We ran DFT-r2SCAN on Mn5Ga2Si (space group I4/mmm) and found that its ε″ (interband, 3 eV) is 14 and its ε″ (interband, 5 eV) is 12.
We ran DFT-r2SCAN on La3Ni2Rh2Ge4 (space group Immm) and found that its ε″ (interband, 3 eV) is 11 and its ε″ (interband, 5 eV) is 8.9.
We ran DFT-r2SCAN on Ag3Al7 (space group P-1) and found that its ε″ (interband, 0.5 eV) is 123, its ε″ (interband, 0.75 eV) is 75, its ε″ (interband, 1 eV) is 52, its ε″ (interband, 1.25 eV) is 41, its ε″ (interband, 1.5 eV) is 36 and its ε″ (interband, 2 eV) is 24.
When Ti6P2N (space group C2/m) is calculated with DFT-r2SCAN, the ε″ (interband, 3 eV) is 13 and the ε″ (interband, 5 eV) is 9.3.